According to harmonic transition-state theory on optB88-vdW//rev-vdW-DF2, adsorbed SiH₃CH₃ splitting into adsorbed CH₃ and adsorbed SiH₃ on the Si-terminated (101̄2) facet of TaSi₂, precovered with 3.9 N(CH₃)₂ nm⁻² (surface cell area 1.53 nm²) (remark: the same calculation in rev-vdW-DF2 missed its lab check on clean surfaces' barriers; the surface itself rearranges; the layer rearranges into a higher form than its reference, and a lower one may exist; only an estimate, as no saddle converged) has a log10 of the reverse rate constant in s⁻¹ at 300 °C, per site at unit coverages of -7.2.
At the HSE06 hybrid DFT level, the Be_{Al}-Mg_{Al} complex in wurtzite aluminum nitride in P6₃mc (charge 0, spin 1, about C1 symmetry, nucleus: Al with 4 N at 1.87 to 1.92 Å, 3.79 Å from the atom with the most spin) (remark: the isotropic part lacks core polarization) shows an aluminum-27 A-tensor principal value closest to zero of -11.2 MHz, an intermediate-magnitude principal component of A(²⁷Al) of -14.1 MHz and a principal ²⁷Al hyperfine coupling of largest magnitude of -14.9 MHz.
According to r2SCAN meta-GGA, Sb_{Y} in cubic yttrium oxide in Ia3̄ (6-fold O-coordinated Y site, mean distance 2.28 Å, total magnetic moment 0 μB for q = +2 and 1 μB for q = +1) (remark: one charge is never the lowest (negative U); such values missed their lab check) has an emission FWHM at 0 K for electron capture in charge state +2 of 0.48 eV.
At the HSE06 on r2SCAN geometries level, an O atom (bonded to 2 In and 1 Ga; 3.60 Å from the defect) at an O vacancy (charge +2; the missing O was bonded to 3 In and 1 Ga; nearest metals In at 2.1 Å, In at 2.2 Å, In at 2.6 Å, Ga at 2.6 Å and In at 3.6 Å) in amorphous oxide of In and Ga in the atomic ratio 3:1 (remark: such values missed their lab check; a learned potential made the glass) shows a nuclear quadrupole coupling constant C_Q of ¹⁷O of 4.01 MHz.
According to r2SCAN meta-GGA, a Ga atom (bonded to 4 O; 2.73 Å from the defect) at an O vacancy (charge +2; the missing O was bonded to 2 Ga and 1 Zn; nearest metals Ga at 1.7 Å, Ga at 2.0 Å, Zn at 2.3 Å, Ga at 2.6 Å and Ga at 2.7 Å) in amorphous oxide of Ga and Zn in the atomic ratio 1:1 (remark: not checked against measurements; a learned potential made the glass; without the cell's charged background, about 0.2 eV higher per unit of positive charge; with the core hole its sign may differ) has an initial-state Ga 1s core-level shift (CLS) from the mean Ga binding energy in the defect-free film of 0.32 eV and an initial-state chemical shift of the Ga 1s XPS binding energy from the same atom's defect-free value of 0.18 eV.
At the LAK on r2SCAN geometries level, a Ga atom (bonded to 4 O; 3.55 Å from the defect) at an O vacancy (charge +2; the missing O was bonded to 1 In, 1 Ga and 2 Zn; nearest metals Ga at 1.9 Å, Zn at 2.3 Å, Zn at 2.3 Å, In at 2.8 Å and Zn at 3.4 Å) in amorphous oxide with a metal composition of In:Ga:Zn = 1:3:2 (remark: such values missed their lab check; a learned potential made the glass) shows a quadrupole interaction constant C_Q of the ⁷¹Ga nucleus of -13.9 MHz.
According to DFT (PBEsol), As_Si at the coincidence interface of Pnma NiSi(010) and WC-type TaN(0001) terminated by Ta (1 solute per 1.42 nm², 5:19 surface unit cell match, twist angle 7.4°, TaN strain 3.5% and -3%) (remark: the same calculation in r2SCAN missed its lab check; an idealized interface, with no sites tried inside the TaN; the conductor would break within itself first) has a change in ideal work of separation per segregant atom, Rice-Wang thermodynamic model, segregant on the TaN fracture surface (negative if embrittling) of -2.06 eV.
According to rev-vdW-DF2, CHOH adsorbed on the Rh(211) surface precovered with 9.4 × 10^14 CO/cm² (surface cell area 1.07 nm²) (remark: this method missed its lab check on clean surfaces) has an energy of formation from CH₄(g), H₂O(g) and H₂(g) of 1.21 eV.
At the HSE06-D3(BJ)//r2SCAN+rVV10 level, the reaction GaMe3 → GaMe2* + Me* (dissociative adsorption) on bare siloxane-terminated α-quartz SiO₂(0001) (1.44 nm² supercell) (remark: r2SCAN+rVV10 missed its lab check on barriers; may be largely strain) shows a reaction barrier with respect to the adsorbed initial state of 3.04 eV, a transition-state energy relative to the separated reactants of 2.48 eV and an overall Ea (max. rise from any state to a later state) of 3.04 eV.
According to RPBE, tungsten carbide (WC) in P6̄m2 (WC-type crystal, [101̄1] tensile test, cell otherwise free to relax) (remark: not checked against measurements) has an engineering strain corresponding to the ideal tensile strength of 12.5 %.
At the r2SCAN+rVV10//rev-vdW-DF2 level, the reaction 2 MoH2Cp2(g) + (CH3)3CNH2(g) → Mo2N(s) + 61/14 CpH(g) + 31/14 CH4(g) (remark: this method missed its lab check, putting depositions too far uphill) shows a reaction energy (electronic) of 0.07 eV, a ΔG_rxn (200 °C, each gas at 1 bar) of -2.78 eV, a ΔG_rxn (300 °C, each gas at 1 bar) of -3.35 eV and a ΔG_rxn (400 °C, each gas at 1 bar) of -3.91 eV.
At the HSE06 ΔSCF on r2SCAN+rVV10 geometries level, a surface N atom (bonded to H and Si, and to Zr of the adsorbate; accepting an H bond from N; 0.1 Å above the adsorbate-free surface's top heavy atom) beside the adsorbed product of the step N-Zr(NEtMe)3* + NH3 → N-Zr(NH2)(NEtMe)2* + HNEtMe (earlier: Zr(NEtMe)4 binds at N-H and loses NEtMe as HNEtMe) on (0001)-oriented β-Si₃N₄ with surface concentrations of 6.0 × 10¹⁴ NH₂/cm² and 6.0 × 10¹⁴ NH/cm² (surface concentration Γ = 0.67 nm⁻²) (remark: its lab check passed, but had no case like this; the product may have lower forms) shows a N 1s BE (vs. E_vac of the adsorbate-free surface, one-point calibration to experiment) of 400.20 eV and a nitrogen 1s core-electron binding energy shift (ΔCEBE) from the same level in the substrate of -0.24 eV.
At the ωB97M-V//r2SCAN+rVV10 level, the reaction BCl3 → BCl2* + Cl* (dissociative adsorption) on bare α-Al2O3(0001) (1.37 nm² cell) (remark: r2SCAN+rVV10 missed its lab check on barriers; the product has a lower form) shows a reverse reaction barrier of 0.17 eV.
According to HSE06 hybrid DFT, Sc_{Ba} in tetragonal barium titanate in P4mm (remark: the perfect host is probably unstable at 0 K; a further charge may be stable; this method missed its lab check) has a max. stable charge state q of 1 e and a lower limit of the stable charge states of 0.00 e.
At the ωB97M-V/SMD//B3LYP-D4 with 12 explicit outer waters level, the aqueous [HgBr(H₂O)₅]⁺ ion (singlet octahedral complex) shows an intrinsic atomic orbital charge summed over the explicit outer waters of 0.33 e.
According to RPBE, In_2 on clean distorted-cubic TaN(100) (best structure from the search, no reaction with the substrate) (remark: the same calculation in r2SCAN+rVV10 missed its lab check; a soft, vacancy-free slab, unlike the real crystal) has a binding energy per atom relative to isolated adatoms (positive = bound) of 0.20 eV, an energy to remove one atom from the cluster as an isolated adatom of 0.39 eV and an E_bind per atom, free-atom reference (positive = stable) of 1.84 eV.
At the rev-vdW-DF2 level, an adlayer of BH on Ir(100) (1.19 nm² cell) shows an E_f per adsorbate at 0.8 nm⁻² (average, referenced to BH₃(g) and H₂(g)) of -2.65 eV, an E_f per adsorbate at 2.5 nm⁻² (average, referenced to BH₃(g) and H₂(g)) of -2.66 eV, an E_f per adsorbate at 5.0 nm⁻² (average, referenced to BH₃(g) and H₂(g)) of -2.67 eV, an E_f per adsorbate at 7.6 nm⁻² (average, referenced to BH₃(g) and H₂(g)) of -2.60 eV, an E_f per adsorbate at 10.1 nm⁻² (average, referenced to BH₃(g) and H₂(g)) of -2.45 eV and an E_f per adsorbate at 13.4 nm⁻² (average, referenced to BH₃(g) and H₂(g)) of -2.31 eV.
At the HSE06 hybrid DFT level, As on Si's site near the interface of SiO2 on Si3N4 (1.1 Å into the amorphous SiO2 from interface 2, at a site bonded to 1 N + 3 O) (remark: one site in one model; this method missed its lab check) shows an ε_vert(+1→0) − E_VBM(a-Si₃N₄) of 3.73 eV, an energy gained by relaxing the defect in charge state 0 from the geometry of charge state +1 of 2.80 eV and a mass-weighted distortion ΔQ (+1/0) of 5.3 amu^½ Å.
At the r2SCAN meta-GGA level, Fe diffusing by the vacancy mechanism in titanium silicon carbide (Ti₃SiC₂) in P6₃/mmc (replacing silicon, with a silicon-site vacancy as its partner) shows an iron Bader net charge in the minimum-energy state of -0.56 e, a μ(Fe) in the lowest-energy state of 2.63 Bohr magnetons, a ground-state relaxation volume of 2.6 Å³, a d_min(Fe-Ti) in the lowest-energy configuration of 2.73 Å and a d_min(Fe-Si) in the lowest-energy configuration of 2.78 Å.
According to r2SCAN meta-GGA, P on Si's site next to interstitial N in 4H-SiC in P63mc (4H polytype, charge +1, C1 symmetry, atom: the defect's P, with 4 C as neighbours) has a maximum eigenvalue of the atom's 3×3 on-site Hessian block (all other atoms frozen) of 40.1 eV/Å², a second-largest eigenvalue of the single-atom Hessian (all other atoms frozen) of 31.3 eV/Å² and a smallest eigenvalue of the on-site force-constant matrix with all other atoms held fixed of 29.9 eV/Å².
At the DFT-LDA level, monoclinic (P21/c) Hf₀.₅Zr₀.₅O₂ with Al on 3.12% and Gd on 3.12% of cation sites and compensating vacancies on 1.56% of O sites (fully relaxed, single Hf₁₅Zr₁₅AlGdO₆₃ SQS) (remark: not checked against measurements) shows an E − E_Pca2_1 of -42.0 meV per formula unit.
According to PBEsol ΔSCF on r2SCAN+rVV10 geometries, a Si atom (bonded to 3 H, and to 2 Ti of the surface) of intact adsorbed SiH3 on pristine TiN(100) (surface concentration Γ = 0.86 nm⁻²) (remark: its lab check passed, but had no case like this) has a Si 2p3/2 BE (vs. EF, one-point calibration to experiment) of 99.80 eV.
According to LAK on r2SCAN geometries, an O atom (neighbours Ga at 1.85 Å (which has 4 O), Ga at 1.91 Å (5 O), Ga at 2.00 Å (4 O); 2.62 Å from the defect) at interstitial H (charge -1; as H on metal; nearest metals Ga at 1.6 Å, Ga at 2.5 Å, Ga at 2.9 Å, Ga at 3.0 Å and Ga at 3.2 Å) in amorphous oxide of Ga and Zn in the atomic ratio 2:1 (remark: such values missed their lab check; a learned potential made the glass; usually not the lowest form at this charge; the sign means little, as η is near 1) has a nuclear quadrupole coupling constant C_Q of ¹⁷O of -4.36 MHz and an EFG asymmetry parameter η of 1.
At the DD-RSH-CAM level, Bi_{P} in ordered In₀.₅Al₀.₅P in P4̄m2 shows a Bi–Al nearest-neighbour bond length for charge +1 of 2.67 Å, a distance of the Bi atom from the lattice site, charge +1 of 0.08 Å, a Bi–Al nearest-neighbour bond length for charge 0 of 2.65 Å and a distance of the Bi atom from the lattice site, charge 0 of 0.01 Å.